Simulation summary

| Crystal | Space group | Theory | Result |
|---|---|---|---|
| Zr3SiO8 | I-42m, No. 121 | a learned potential, harmonic, on a structure that the potential relaxed and DFT didn't | lowest optical phonon at Γ (negative if imaginary) by a learned potential 134 cm⁻¹; highest phonon at Γ without the LO shift by a learned potential 856 cm⁻¹; lowest phonon among the waves that double the cell (negative if imaginary) by a learned potential 41 cm⁻¹; most imaginary phonon (negative, or 0 if there is none) by a learned potential 0 cm⁻¹; top of the phonon spectrum by a learned potential 1000 cm⁻¹; mean phonon frequency by a learned potential 434 cm⁻¹ |
| MgZn2-type YRe2(0001) surface | - | DFT (r2SCAN) | work function 2.6 eV |